DFT results

## Ag5Cu3 (P2/m), biaxially strained by -0.8% in the (001) plane
r2SCAN results
longest center-to-vertex distance in the Cu coordination polyhedron: 3.074 Å
out-of-plane strain ε⊥ for the (001) orientation: 0.995 %

## Mn3CuAl4 (Pmmm), biaxially strained by -2.4% in the (001) plane
PBEsol results
longest center-to-vertex distance in the Cu coordination polyhedron: 2.940 Å
out-of-plane strain ε⊥ for the (001) orientation: 1.236 %

## Ir3AgCu4 (Cm), biaxially strained by +1% in the (001) plane
r2SCAN results
longest center-to-vertex distance in the Cu coordination polyhedron: 2.838 Å
out-of-plane strain ε⊥ for the (001) orientation: -1.153 %

## Cu4Al2InBS8 (C2), biaxially strained by +0.5% in the (001) plane
r2SCAN results
longest center-to-vertex distance in the Cu coordination polyhedron: 2.406 Å
out-of-plane strain ε⊥ for the (001) orientation: -0.394 %